[r²SCAN+rVV10//rev-vdW-DF2] SiH3N(CH3)2* → N(CH3)2* + SiH3* on Cl-precovered, Si-terminated TaSi2(10-12) (7.9 Cl/nm²), 1.53 nm² cell (remark: the same calculation in rev-vdW-DF2 missed its lab check on clean surfaces' barriers; the layer has a lower arrangement that the search missed; the surface itself rearranges; the layer rearranges into a higher form than its reference, and a lower one may exist; may include a further rebuilding of the surface; any barrier to entering the layer is left out): transition-state energy referenced to the vapor-phase reactant = 0.11 eV
[HSE06 ΔSCF on r²SCAN geometries] amorphous-phase InGaZnO4, metal atom (of those within 4 Å) whose 1s level changes most at an O vacancy (charge +2) (remark: not checked against measurements; a learned potential made the glass; some sites include a lasting rearrangement of the glass): dispersion (1 s.d.) of indium 3d core-level shifts among the 24 such sites occupied by indium = 0.25 eV, dispersion (1 s.d.) of zinc 2p core-level shifts among the 36 such sites occupied by zinc = 0.46 eV
[HSE06 on r²SCAN geometries] amorphous In2O3, O atom (bonded to 4 In; 3.27 Å from the defect) at an O vacancy (charge 0; the missing O was bonded to 4 In; nearest metals In at 1.9 Å, In at 2.1 Å, In at 2.3 Å, In at 2.8 Å and In at 3.9 Å) (remark: such values missed their lab check; a learned potential made the glass; the structure isn't a minimum in HSE06; it may ionize in a larger cell): ¹⁷O quadrupolar coupling constant C_Q = -2.51 MHz
[DFT-r2SCAN] 2H-MoS2 (P63/mmc), O on S's site next to P on S's site, 2H polytype, at the measured lattice, charge -1, C3v symmetry, local vibrational mode: the highest of 3: change in harmonic vibrational frequency upon ¹⁸O labeling of the ¹⁶O atom of the defect = -25.9 1/cm
[rev-vdW-DF2//r²SCAN+rVV10] F-covered Ru(10-10) at a coverage of 8.7 F atoms/nm², starting from the clean surface, removal of one surface atom as RuF5(g), 0.92 nm² cell (remark: not checked against measurements; an upper bound; its electronic state is in doubt; r2SCAN+rVV10's magnetism here may be an artefact): lowest-energy removal cost among the sites examined, any ligands taken off the surface = 7.22 eV
[r²SCAN on r²SCAN+rVV10 geometries] NH2/H-terminated AlN(10-10) (one NH2 on each top-layer Al, one H on each top-layer N), reacted acetic acid (split into C2H3O2 (with no bond to the surface) and H (on N)), coverage 1.08 per nm² (remark: other products may be lower): vacuum level with the adsorbate relative to that of the adsorbate-free surface = 0.33 eV
[transition-state theory on PBEsol] a single Ti adatom on V(110) (remark: the same calculation in r2SCAN+rVV10 missed its lab check on barriers): rate constant k_hop(25 °C) per path, second easiest direction = 1.4e+10 s⁻¹, rate constant k_hop(100 °C) per path, second easiest direction = 4.2e+10 s⁻¹, rate constant k_hop(250 °C) per path, second easiest direction = 1.5e+11 s⁻¹
[LAK on r²SCAN geometries] amorphous Ga2O3, O atom (bonded to 3 Ga; 3.46 Å from the defect) (the higher in coupling of 2 such) at an O vacancy (charge +2; the missing O was bonded to 3 Ga; nearest metals Ga at 1.6 Å, Ga at 2.0 Å, Ga at 2.1 Å, Ga at 3.6 Å and Ga at 3.6 Å) (remark: such values missed their lab check; a learned potential made the glass; includes a lasting rearrangement of the glass): ¹⁷O quadrupolar coupling constant C_Q = 5.99 MHz
[DFT-HSE06] zinc oxide, platinum replacing zinc, in its lowest form at each charge (remark: the spin is unsure; not checked against measurements): ΔE^f (q = 0, hydrostatic, ΔV/V0 = -1.5%) = 116 meV, ΔE^f (q = 0, hydrostatic, ΔV/V0 = +1.5%) = -122 meV, formation enthalpy change of the defect in charge state 0 with -2% equibiaxial strain in the (001) plane = 405 meV, formation enthalpy change of the defect in charge state 0 with +2% equibiaxial strain in the (001) plane = -408 meV, ΔE_form (-1% strain, uniaxial stress ∥ [100], q = 0, most stable orientation) = 30 meV, ΔE_form (+1% strain, uniaxial stress ∥ [100], q = 0, most stable orientation) = -107 meV
[DFT-PBEsol] Cr at the Ru(0001)/TiN(111) coincidence interface with N-terminated TiN, one solute atom per 1.01 nm², matched at 16:13 surface cells, rotated by 13.9°, TiN strained by 0.3% and 0.3% (remark: the same calculation in r2SCAN missed its lab check; an idealized interface, with no sites tried inside the TiN): Rice-Wang change in cleavage work per impurity atom (negative when embrittling), impurity left on the TiN side of the cleaved interface = -0.55 eV
[LAK on r²SCAN geometries] amorphous multicomponent oxide with In, Ga and Zn cations in a mole ratio of 10:1:1, Ga atom (bonded to 5 O; 2.48 Å from the defect) at interstitial H (charge -1; as a hydroxyl; nearest metals Ga at 2.5 Å, In at 2.7 Å, In at 2.9 Å, In at 2.9 Å and In at 2.9 Å) (remark: such values missed their lab check; a learned potential made the glass; metals trap two of the electrons, and in HSE06 such forms are almost never as stable as charge +1; the sign means little, as η is near 1): ⁷¹Ga quadrupolar coupling constant C_Q = -14.0 MHz
[r²SCAN-D4/SMD//B3LYP-D4] Si–O bond cleavage by aqueous H2PO4⁻ in the low-k organosilicate cluster model Si(CH3)(OH)2-OSi(OH)3, 3 further explicit waters, etchant at 1 mol/L, associative path (remark: this method missed its lab check): overall free-energy barrier ΔG‡ (25 °C, largest climb from the reactants or any earlier minimum) = 83.8 kJ mol⁻¹, log10(k_Eyring/s⁻¹) per bond at 25 °C with 1 mol/L etchant = -1.9
[DD-PBE0 on HSE06 geometries] monoclinic HfO2 (P21/c), Zr on Hf's site next to interstitial O, charge +1, spin 1/2, about C1 symmetry, nucleus: Hf with 7 O at 2.05 to 2.26 Å, 3.22 Å from the atom with the most spin (remark: this charge is never the stable one): ∫(ρ↑ − ρ↓) dV over the atom's Voronoi cell = -0.002 electrons
[RPBE//rev-vdW-DF2] the reaction Si3H8* → SiH3SiH2SiH2* + H* on Si-terminated tetragonal WSi2(112) precovered with 12.9 O per nm², 1.24 nm² cell (remark: the surface itself rearranges; may include a further rebuilding of the surface; it binds differently on the clean surface): change in apparent activation energy relative to the clean surface, both measured from the gas phase = 1.05 eV
[RPBE-D3//r²SCAN+rVV10] O2 on fluorinated α-Al2O3(1-102) with a terminal F coverage of 8.2 nm⁻² and a bridging F coverage of 8.2 nm⁻², coverage 0.82 per nm², intact (remark: not checked against measurements; the surface is metastable, as it has a lower form): adsorption energy (negative if bound) = -0.08 eV
[DFT-r2SCAN] aluminum phosphide (F-43m), Cd on Al's site at the P core of the 30° Shockley partial, Burgers vector 1/6⟨112⟩, line along ⟨110⟩, glide plane (111), core structure: glide set, with its core atoms paired along the line, one defect per 15.5 Å of line: dNN(Cd), bulk, q = -1 = 2.52 Å, Löwdin atomic charge on Cd in the bulk (q = -1) = 1.32 e
[optB88-vdW on rev-vdW-DF2 geometries] bare Ta(110) surface, ordered monolayer of the thiol C6HF5S (R-SH → RS* + ½ H2, R = pentafluorophenyl), 3.72 molecules per nm², 2 per cell (remark: this kind of calculation missed its lab check; such changes were mostly too negative; noisy by about 0.05 eV; a packing with broken molecules is lower, so the layer may not last): work function shift relative to the uncoated surface = -0.24 eV
[DFT-HSE06] Al2O3 on (0001) Al0.25Ga0.75N, Al atom (bonded to 1 O at 1.76 Å, 2 N at 1.85 to 1.87 Å and 1 F at 1.91 Å; bonded to the added F; 0.8 Å into the Al0.25Ga0.75N from the interface at the Ga face (0001) of Al0.25Ga0.75N) at an N vacancy with added F (charge +2; 1.4 Å into the Al0.25Ga0.75N from the interface at the Ga face (0001) of Al0.25Ga0.75N) in a stack (remark: one small model of the interface; the glass has partly ordered): Al IAO charge (ground state) = 1.23 e
[harmonic transition-state theory on r²SCAN+rVV10//rev-vdW-DF2] the reaction Mo(cyclo[CCHCHCHCHCH])(C6H6)* → Mo(C6H6)* + cyclo[CCHCHCHCHCH]* on Mo(111) (remark: the same calculation in rev-vdW-DF2 missed its lab check on barriers; an adsorbate's ring lies on the surface, and has nearly left its metal): log10(k1/s⁻¹), forward step, T = 200 °C = 12.0, log10(k1/s⁻¹), forward step, T = 300 °C = 12.0, log10(k1/s⁻¹), forward step, T = 400 °C = 12.1
[TASK] O vacancy near the interface of SiO2 on the polar faces of Al0.25Ga0.75N, 2.7 Å into the amorphous SiO2 from interface 2, the N face, (000-1), of Al0.25Ga0.75N against SiO2, at a site bonded to 2 Si (remark: one site in one model; includes a wider rearrangement of the stack; not converged with the cell's size; the same calculation in HSE06 missed its lab check): (+2/0) charge transition level above the VBM of Al0.25Ga0.75N = 3.02 eV
[HSE06 on r²SCAN+rVV10 geometries] wurtzite AlN with Mg on 12.5% of the cation sites and compensating vacancies on 4.17% of the N sites, stress-free, one quasi-random Al42Mg6N46 cell, lowest unconstrained path found for polarization reversal in 48 formula units: calculated electronic band gap (at the transition state) = 1.7 eV
[HSE06 on r²SCAN geometries] gallium phosphide (F-43m), As on Ga's site at the P core of the 30° Shockley partial, Burgers vector 1/6⟨112⟩, line along ⟨110⟩, glide plane (111), core structure: glide set, with its core atoms paired along the line, one defect per 15.4 Å of line (remark: not checked against measurements): stable q (core site, EF − EV = Eg/2) = 0.00 e, thermodynamically stable defect charge state in bulk, midgap Fermi level = 1 e, ε(+2/+1) − E_VBM in the bulk = 0.80 eV, ε(+1/0) − E_VBM in the bulk = 1.19 eV, ε(0/-1) − E_VBM in the bulk = 2.19 eV
[r²SCAN ΔSCF on HSE06 geometries] SiO2 layer on the 4H-SiC(11-20) surface, C atom (bonded to 3 Si at 1.77 to 1.79 Å; 2.1 Å from the defect's centre; 2.0 Å into the 4H-SiC from the interface) at a Si vacancy (charge -2; spin moment 2 μB; 3.8 Å into the 4H-SiC from the interface) in a stack (remark: atoms' shifts narrowly missed their lab check; one small model of the interface; the mean of any spin-split line): C 1s CLS vs. the same atom with the defect absent = -2.66 eV
[rev-vdW-DF2//r²SCAN+rVV10] (0001)-oriented β-Si3N4 covered by NH2 and NH species at respective areal densities of 6.0 and 6.0 per nm², etch step (*N)2(*NH)SiCl + H2O(g) → (*N)2(*NH)Si(OH) + HCl(g) (H2O replacing Cl), 1.50 nm² cell (remark: r2SCAN+rVV10 missed its lab check on barriers; the saddle may be that of another motion): reaction barrier measured from the adsorbed initial state = 1.53 eV, transition-state energy minus the sum of the isolated reactant energies = 1.12 eV, reverse activation energy relative to the adsorbed products = 1.29 eV